DFT results

DFT (r2SCAN) run on RbHS (Cmcm, No. 63), optimized at 3 GPa from a Cmcm starting geometry finished: ε(0) = 5.7